Calculated properties

- O6Ta2Zn (P42/mnm), (100)-plane biaxial strain: +1%: HSE06 calculated minimum direct band gap 4.410 eV, median optical transition energy E_med 8.605 eV [expt.: unstrained O6Ta2Zn (Pbcn): band gap = 4.36 eV]
- Mn4SnC2As (P-6m2): PET-OMat-S (machine-learned potential) (remark: not the ground state) G_VRH 61.01 GPa, aggregate Young's modulus Y (VRH) 163.8 GPa, C11 283.7 GPa, C12 142.3 GPa, C13 117.9 GPa, C33 243.3 GPa
- BiN6Nb2 (C2/m): MACE-MPA-0 (machine-learned potential) (remark: doubtful: it relaxed to a cell whose proportions differ from the given one's by over 8%) minimum optical phonon frequency ω_min at the Γ point (imaginary modes negative) 49.67 cm⁻¹
- Cu2Ge2SSe3 (Cmmm): PBEsol density of states N(E) averaged over approximately EF ± 0.2 eV 0.490 states/eV per atom
- ordered Al0.625Ga0.375N (C222), under uniaxial strain of +1.5% in the [100] direction, other dimensions fixed: PBEsol calculated minimum direct band gap 2.208 eV
- LaNi4Pb (Cmmm): r2SCAN density of states N(E) averaged over approximately EF ± 0.2 eV 0.796 states/eV per atom
- Mo2S6Se4Sn3 (P3m1), cell parameters taken from V2Sn3S6Se4: rev-vdW-DF2 (remark: doubtful: the average over energy may be far from the value at the Fermi level itself, and can even change the other way) density of states N(E) averaged over approximately EF ± 0.4 eV 0.365 states/eV per atom
- CNb2Si (P63/mmc): r2SCAN density of states N(E) averaged over approximately EF ± 0.2 eV 0.325 states/eV per atom
- AsNa6PS8 (Pm): PBEsol (remark: doubtful) electron effective mass m* 1.81 m0
- Cd4GaN2Zn (P-6m2): r2SCAN volume per atom 17.0 Å³/atom
- Ba4Co4Ge3Si (I4mm), (001)-plane biaxial strain: -1%: r2SCAN cell parameter a 5.593 Å, unit cell dimension c 20.44 Å, calculated density 5.355 g/cm³, avg. NN distance rNN 2.610 Å, minimum first-shell distance around Ge 2.318 Å, d_max from Ge to its first coordination shell 2.319 Å
- CuIr4Ni (P3m1): LDA calculated bandgap 0.00 eV
- Bi2CN2O2 (P-3m1): mTASK direction-averaged hole mass mh (harmonic mean) 0.996 m0, median optical transition energy E_med 6.852 eV
- AuPd2PtZn (Cmcm): r2SCAN+SOC density of states N(E) averaged over approximately EF ± 0.2 eV 0.572 states/eV per atom
- Ag2HgSnS2Te2 (Aem2): PBEsol E_f -0.14 eV per atom
- ordered YP0.8Sb0.2 (R-3m): PBEsol E_f -1.57 eV per atom